Computed values

a-InZnO (In:Zn = 5:1), metal with a share of the trapped electrons at an O vacancy holding one H (charge -1; with two electrons trapped on metals); HSE06 ΔSCF on r2SCAN geometries (remark: not checked against measurements; a learned potential made the glass; most sites may ionize in a larger cell; some sites aren't minima in HSE06; most sites are probably less stable than at charge +1); 1-sigma scatter of the In 3d core-electron binding energy shift (ΔCEBE) across 21 sites where the atom concerned is indium 0.24 eV